First-principles data

compound  space group  system  method  remark  result
bare alpha-Al2O3(0001)  -  recoil ejection of O from the surface, 1.37 nm² cell at 0 K, O with 3 O-Al bonds to the surface lying 0.14 Å below the highest atom, kick at 50° from the outward normal and a random open azimuth  HSE06 on r²SCAN geometries  not checked against measurements  vertical dissociation energy for removing a neutral oxygen atom at fixed geometry 8.97 eV
barrier-top structure of the gas-phase oxygen transfer RuH2(PF3)3 + N2O → RuH2(O)(PF3)3 + N2  -  on the S = 0 spin surface  ωB97X-D3(BJ)  -  interatomic distance R(N-O) of the cleaving bond 1.66 Å; Mayer bond order for the N-O bond being cleaved 0.49; distance between the Ru and O atoms of the bond being made 2.00 Å; Ru–O Mayer bond order (forming bond) 0.77
monoclinic ZrO2  -  Ca_Zr–H_i, charge 0, spin 1/2, about C1 symmetry, nucleus: O with 2 Zr at 2.09 to 2.14 Å, 1 O at 2.30 Å and 1 Ca at 2.50 Å, with the most spin  HSE  this charge is never the stable one  Fermi contact hyperfine coupling a_iso of ¹⁷O -53.6 MHz; A_dip(¹⁷O) (A∥ = A_iso + 2A_dip) -100 MHz; e²qQ/h for ¹⁷O -11.4 MHz; electric field gradient asymmetry parameter 0.30; atomic spin population (Voronoi partitioning) 0.654 electrons; atomic s spin population ρs (PAW sphere) 0.011 electrons
abstraction reaction RhH(CO)4 + O → Rh(CO)4 + OH in the gas phase  -  -  ωB97X-D3(BJ)  -  ΔS_act at 298 K and 1 bar (triplet PES, separated reactants as reference) -94.9 J/(mol K); ΔZPE‡ relative to separated reactants (triplet path) -1.0 kJ/mol
bare W(110)  -  ordered monolayer of the sulfonic acid C18H38O3S (R-SO3H → RSO3* + ½ H2, R = octadecyl), 3.54 molecules per nm², 1 per cell  optB88-vdW on rev-vdW-DF2 geometries  not checked against measurements; noisy by about 0.05 eV  work function of the unfunctionalized surface 5.06 eV
interstitial F diffusion along the Σ3 (112)[1-10] symmetric tilt boundary of CsCl-type RhAl  -  -  r²SCAN  not checked against measurements  migration barrier along [1-10] 1.23 eV; migration barrier along [11-1] 1.54 eV; lowest activation energy for migration along the boundary minus that in the bulk 0.56 eV; migration barrier in the easiest direction minus the bulk's, plus the segregation energy -0.93 eV
diamond cubic Si  Fd-3m  Zn on Si's site next to Zn on Si's site, net spin 1 μB at charge -1 and 0 μB at charge -2  DD-r²SCAN  such values missed their lab check  emission FWHM at 0 K for electron capture in charge state -1 0.08 eV; emission linewidth at 0 K for hole capture by the -2 charge state 0.06 eV
TaSi2  P6222, no. 180  P hopping between interstitial positions, via a kick-out step in which P replaces a lattice Si atom  r²SCAN+rVV10 on rescaled r²SCAN geometries  not checked against measurements  classical migration barrier in the [001] direction (no zero-point correction) 0.79 eV; diffusion barrier along [001] with r2SCAN zero-point correction 0.77 eV